Crystal; Symmetry; System; Method; Remark; Result; experimental value
rock-salt barium sulfide; No. 225; nitrogen substituting for sulfur, 6.25% N; DFT-PBE; -; total spin moment per cell 1 Bohr magnetons; -
CaIn2P2; No. 194; -; PW91; -; calculated energy band gap 0.55 eV; -
SrPbSi2O6; No. 123; -; DFT-PBEsol; -; directional harmonic mean hole mass ⟨1/mh*⟩⁻¹ 0.666 m0; -
CoNiSi4; P4/nmm; (100) surface, 3.8 Å film; PET-OMat-S (machine-learned potential); -; surface energy γ 1.42 J/m²; -
WMoS4; Cm; sheet, 1 layer; DFT (LDA); -; CBM depth below vacuum 4.13 eV; -
CuAu; C2/m; (010) surface, 5.5 Å film; DFT-PBE; -; vacuum work function 4.67 eV; -
CrSbS3 (chromium antimony trisulfide); No. 156; -; rev-vdW-DF2; -; average volume per atom 22.5 Å^3/atom; -
ordered Si1.5Ge0.5CO2; No. 5; -; optB88-vdW; doubtful; directional harmonic mean hole mass ⟨1/mh*⟩⁻¹ 1.062 m0; -
diamond cubic silicon; No. 227; (111)-oriented surface, 15.8 Å film, hydrogen-capped; DFT-PBEsol; -; CBM depth below vacuum 3.90 eV; -
rock-salt ScN; Fm-3m; -; DFT (LDA); -; "Poisson's ratio (Voigt–Reuss–Hill average) 0.190; aggregate compressional wave velocity VP 10.14 km s⁻¹; aggregate shear-wave velocity VS 6.268 km s⁻¹; Debye temperature from elastic constants 928.4 K"; Debye temperature = 721 K
Mg2SnZrO6; No. 87; -; DFT (r2SCAN); -; effective mass of electrons 0.34 m0; -
ordered In0.75Ga0.25Te0.25Se0.75; No. 8; nanosheet, 1 layer; PBE+D3; doubtful; VBM depth below vacuum 5.76 eV; -
Nb4C3Si; P63/mmc; Hf substituting for Nb (3-fold site), 4.17% Hf; DFT-PBEsol; -; electronic density of states near the Fermi level (within about 0.4 eV) 0.401 states/eV per atom; -
TaVO5; P21/m; (010) surface, 9.3 Å film; DFT (r2SCAN); -; calculated energy band gap 1.44 eV; -
antifluorite Li2Te; Fm-3m; (311) surface, 11.8 Å film; HSE06@PBE; -; VBM depth below vacuum 5.12 eV; -
WMoO6; Pm; -; r2SCAN+rVV10; doubtful; directional harmonic mean hole mass ⟨1/mh*⟩⁻¹ 1.721 m0; -
InS (indium monosulfide); No. 58; tin substituting for indium, 1 in 16; AM05; -; "calculated width of the largest electronic gap close to EF 0.722 eV; calculated energy gap between occupied and unoccupied states 0.000 eV"; undoped InS (orthorhombic, Pnnm): band gap = 2.07 eV (4.2 K)
ordered AgIn0.5Ga0.5O2; No. 187; nitrogen substituting for oxygen (site 2 of 4), 12.5% N; DFT-PBE; -; "cell parameter a 3.191 Å; c-axis lattice parameter 25.29 Å; average bond length at the dopant site (4 nearest neighbors) 2.069 Å; relative change in volume per atom 0.342 %"; -
CoCuAl; No. 216; -; DFT-PBE; doubtful: it includes the strain energy of another functional's geometry; E_form 0.30 eV/atom; -
Rb4Ca3CdCl12; No. 229; -; DFT (LDA); -; E_form -2.23 eV/atom; -
PbSiGe2; No. 160; -; DFT-PBE; -; average volume per atom 27.3 Å^3/atom; -
ordered In0.75Ga0.25Se0.75S0.25; No. 6; -; PBE+D3(BJ); -; average volume per atom 27.2 Å^3/atom; -
Pb3S2Se; No. 139; -; MACE-MPA-0 (machine-learned potential); without LO-TO splitting; highest phonon wavenumber at q = 0 (without LO–TO splitting) 187 cm-1; -
LiSr4Mg; No. 97; -; DFT (r2SCAN); -; electronic density of states near the Fermi level (within about 0.4 eV) 1.058 states/eV per atom; -